* Co₄Ni₅ in #139: PBEsol net magnetization 1.06 μB/atom
* FeCSi in #12: MACE-MPA-0 (machine-learned potential) (remark: not the ground state; doubtful: it relaxed to a cell whose proportions differ from the given one's by over 8%; without LO-TO splitting) highest-frequency Γ mode without LO–TO splitting 587 cm-1
* LaMnTiSn₂ in #119: PBEsol (remark: doubtful) heat of formation -0.35 eV/atom
* In₄Hf₃PbTe₄ in #6: rVV10 volume per atom 30.0 Å3/atom
* C8H4Cl2N2 in C2/c, at 1 GPa: r2SCAN+D3(BJ) hole effective mass m_h* harmonically averaged over directions 1.651 m₀
* Ga₄AlInN₆ in #146, +2% biaxial strain in the (11-20) plane: PBEsol volume per atom 12.1 Å3/atom
* Mn₂Co₃Al in #65, -1% uniaxial strain along [001]: PBEsol+DMFT largest local d moment surviving at long times in the paramagnet 3.141 Bohr magnetons, largest instantaneous d-electron local moment 3.389 Bohr magnetons
* manganese fluorotitanate in #2: HSE06 theoretical band gap 3.97 eV